{"formula": "NiCrF5", "sg": "No. 15", "xc": "TPSS", "magnetic moment [μB/atom]": 0.7}